First-principles data

compound  case  theory  remark  quadrupole coupling C_Q of ⁶⁷Zn [MHz]  field-gradient asymmetry η
amorphous-phase InGaZnO4  Zn atom (neighbours O at 1.94, 2.04 and 2.10 Å; H at 1.66 Å; nearest metal Ga at 3.00 Å; 1.59 Å from the defect) at an O vacancy holding one H (charge -1; as H on metal; the missing O was bonded to 2 In and 2 Zn; nearest metals Zn at 1.6 Å, Zn at 2.2 Å, In at 2.3 Å, In at 2.6 Å and Zn at 3.1 Å)  r²SCAN  such values missed their lab check; a learned potential made the glass; it may ionize in a larger cell; metals trap two of the electrons, and in HSE06 such forms are almost never as stable as charge +1; includes a lasting rearrangement of the glass  -16.6  0.42